First-principles data

transition-state theory on r2SCAN+rVV10 run on non-crystalline HfO₂ with 6.7 surface OH groups per square nanometer, reaction Hf(NEtMe)4 → HfC12H32N4(H)* (in which the surface's O-H bond parts, with what it took from the surface in brackets; Hf(NEtMe)4 = tetrakis(ethylmethylamido)hafnium) at a full inhibitor layer of bis(dimethylamino)dimethylsilane (bound by SiMe2(NMe2)2 + H* → SiC4H12N* + C2H7N; 1.7 per nm²), 1.19 nm² surface unit cell, gas-phase pressure of 10 Pa (remark: not checked against measurements; a product has no bond to the surface, and might desorb; one patch of a glass that a learned potential made; with estimated vibrations) finished: decadic logarithm of the reverse reaction rate constant, k in s⁻¹, at 250 °C = 12.7
transition-state theory on r2SCAN+rVV10 run on clean TiN(100), reaction Mo(NtBu)2(NMe2)2 → Mo(NtBu)2(NMe2)* + NMe2* (Mo(NtBu)2(NMe2)2 = bis(tert-butylimido)bis(dimethylamido)molybdenum) at a full inhibitor layer of 3-hexyne (bound by hexyne → C6H9* + ½ H2; 2.8 per nm²), less one molecule per cell,, 1.78 nm² surface unit cell, gas-phase pressure of 10 Pa (remark: not checked against measurements; a product has no bond to the surface, and might desorb; from a constrained structure, not a true saddle; with estimated vibrations) finished: decadic logarithm of the reverse reaction rate constant, k in s⁻¹, at 250 °C = 4.0
transition-state theory on rev-vdW-DF2//r2SCAN+rVV10 run on bare tungsten(110), reaction MoCl5 → MoCl4* + Cl* at a full inhibitor layer of 3-hexyne (bound by hexyne → C6H9* + ½ H2; 3.4 per nm²), 1.48 nm² surface unit cell, gas-phase pressure of 10 Pa (remark: not checked against measurements; each molecule is taken to wait as the bound ion; from a constrained structure, not a true saddle; the inhibitors move aside, over an unknown barrier; the top may be a constrained point on the way into the layer; with estimated vibrations) finished: decadic logarithm of the reverse reaction rate constant, k in s⁻¹, at 400 °C = 8.6
transition-state theory on rev-vdW-DF2//r2SCAN+rVV10 run on amorphous Si3N4 with 4.3 NH2 and 4.3 NH per nm², reaction N-H* + SiMe2Cl2 → N-SiMe2Cl* + HCl (SiMe2Cl2 = dichlorodimethylsilane), 1.16 nm² cell, gas at 10 Pa (remark: this method missed its lab check on sticking probabilities; its edge-sharing tetrahedra may be unusually reactive; one patch of a glass that a learned potential made; other bonds change too; the adsorbed by-product has given its proton to another atom; the slab has a lower form) finished: decadic logarithm of the reverse reaction rate constant, k in s⁻¹, at 250 °C = 0.4
transition-state theory on HSE06-D3(BJ)//r2SCAN+rVV10 run on non-crystalline Al₂O₃ with 7.2 surface OH groups per square nanometer, reaction O-H* + B2H6 → O-B2H5* + H2, 1.11 nm² surface unit cell, gas-phase pressure of 10 Pa (remark: r2SCAN+rVV10 missed its lab check on sticking probabilities; a higher saddle may lie on the way; one patch of a glass that a learned potential made; other bonds change too; the slab has a lower form) finished: decadic logarithm of the reverse reaction rate constant, k in s⁻¹, at 250 °C = 0.4, decadic logarithm of the reaction probability per incident molecule at 250 °C = -6.5
transition-state theory on r2SCAN+rVV10 run on bare ruthenium(0001), reaction HfCp(NMe2)3 → C11H22HfN3* + H* (by C-H scission; HfCp(NMe2)3 = (cyclopentadienyl)tris(dimethylamido)hafnium) at a full inhibitor layer of HCOOH (bound by HCOOH → CHO2* + ½ H2; 7.6 per nm²), less one molecule per cell,, 1.57 nm² surface unit cell, gas-phase pressure of 10 Pa (remark: not checked against measurements; a product has no bond to the surface, and might desorb; an unconfirmed saddle; the inhibitors move aside, over an unknown barrier; with estimated vibrations) finished: decadic logarithm of the reverse reaction rate constant, k in s⁻¹, at 250 °C = 11.8
transition-state theory on HSE06-D3(BJ)//r2SCAN+rVV10 run on non-crystalline SiO₂ with 4.1 surface OH groups per square nanometer, reaction O-H* + Ru(acac)3 → O-Ru(acac)2* + Hacac (Ru(acac)3 = tris(acetylacetonato)ruthenium) at a full inhibitor layer of (dimethylamino)trimethylsilane (bound by SiMe3(NMe2) + H* → SiC3H9* + C2H7N; 2.8 per nm²), less one molecule per cell,, 1.45 nm² surface unit cell, gas-phase pressure of 10 Pa (remark: not checked against measurements; from a constrained structure, not a true saddle; one patch of a glass that a learned potential made; the slab has a lower form; the top may be a constrained point on the way into the layer; with estimated vibrations) finished: decadic logarithm of the reverse reaction rate constant, k in s⁻¹, at 250 °C = 3.8, decadic logarithm of the reaction probability per incident molecule at 250 °C = -20.6
transition-state theory on rev-vdW-DF2//r2SCAN+rVV10 run on bare molybdenum(110), reaction Mo(PhEt)2 → C16H19Mo* + H* (by C-H scission; Mo(PhEt)2 = bis(ethylbenzene)molybdenum) at a full inhibitor layer of trimethoxy(propyl)silane (bound by Si(nPr)(OMe)3 → SiC5H13O2* + CH2O* + ½ H2; 2.0 per nm²), less one molecule per cell,, 1.54 nm² surface unit cell, gas-phase pressure of 10 Pa (remark: not checked against measurements; from a constrained structure, not a true saddle; with estimated vibrations) finished: decadic logarithm of the reverse reaction rate constant, k in s⁻¹, at 250 °C = 3.0, decadic logarithm of the reaction probability per incident molecule at 250 °C = 0.0